Simulation summary

Ni3Sn2Bi [Cmcm] | DFT-HSE06 | computed band gap: 0.00 eV
MnCo5Ga4 [P4/mmm, No. 123] | DFT-r2SCAN (remark: doubtful: the cell isn't fully relaxed) | computed band gap: 0.00 eV
C26H26Br2N2S3 [P-1, No. 2] | HISS+SOC | computed band gap: 1.70 eV
NbMoRuCo [F-43m] | PBEsol+SOC | computed band gap: 0.00 eV